## stannite-type CdCu2SiTe4
hybrid DFT (HSE06) results
calculated E_g: 1.32 eV

## BeGeAsP (space group Cc, monoclinic)
DD-r²SCANH with spin-orbit coupling results
smallest vertical gap relative to the band gap E_g, both from DD-r2SCANH: 0.41 eV

## Sc3Se4 (space group R3m, rhombohedral)
r²SCAN, for the best-conducting or the mean polarisation results
remark: above a zero of ε1 at 0.92 eV that is too damped to count
first plasmon energy E_p (best-conducting or mean polarisation): 18.42 eV

## langasite-type TaGa3Sr3Si2O14
DFT (r2SCAN) results
ΔE_f: -2.92 eV per atom

## Sc2ZnO4 (space group Fd-3m, cubic)
r²SCANh results
ΔE_f: -3.22 eV per atom

## GaCoMn (space group P3m1, trigonal)
DFT (r2SCAN) results
E_p,mid/E_p,max of the three principal plasma energies: 1
flat-surface solar absorptance: 47 %
light transmittance τ_v of a layer of thickness 10 nm under daylight illumination: 22 %
plasmonic quality factor −ε_1/ε_2 at 633 nm: 0.00
reflectivity at 633 nm: 51 %
absolute reflectance anisotropy between polarizations at 633 nm: 1 points

## BiSr2RbO5 (space group Immm, orthorhombic)
r²SCAN+rVV10 results
modulus of rigidity: 46 GPa
Young's modulus: 118 GPa

## HgCu2PbTe2S2 (space group C2, monoclinic)
r²SCAN+rVV10 results
volume per atom: 25.9 Å³/atom

## ScZrSn (space group P4/nmm)
DFT (r2SCAN) results
ΔE_f: -0.62 eV per atom

## Bi2MnSc6 (space group P-62m, hexagonal)
DFT-PBEsol results
modulus of rigidity: 47 GPa
Young's modulus: 115 GPa

## ZrSc3N3(001) surface (space group C2/m, monoclinic)
DFT (r2SCAN) results
specific surface energy: 1.72 J m⁻²

## ZnCdMg2S4 (space group I-42m, tetragonal)
r²SCAN+rVV10 results
maximum acousto-optical figure of merit n⁶p²/(ρv³) for longitudinal sound waves: 1.10 10⁻¹⁵ s³/kg
max. Brillouin FOM (n⁷p²/ρv): 51.5 10⁻⁹ m² s/kg
pressure derivative of the average refractive index (dn/dP): 1.05 10⁻³ per GPa
maximum stress-optic coefficient: 16.8 per TPa